Computed values

Formula & Symmetry & System & Theory & Result \\
\hline
Fe8 Mo1 & I4/mmm & - & PET-OMat-S (machine-learned potential) & lowest zone-center optical phonon frequency (negative if imaginary) 109.4 1/cm \\
Ag1 Sb1 Sr1 & P-6m2 & at the lattice parameters of BaAgSb & DFT-PBEsol & electronic density of states near the Fermi level (within about 0.2 eV) 0.183 states/eV per atom \\
Ni11 Si5 & Pm-3m & - & HISS & volume 10.4 A^3/atom \\
Al3 In1 P3 Sb1 & Pmm2 & uniaxial strain ε = +2% along [001] & DFT-r2SCAN & first-shell Al bond distance (max.) 2.620 Å; average lateral strain -0.637 % \\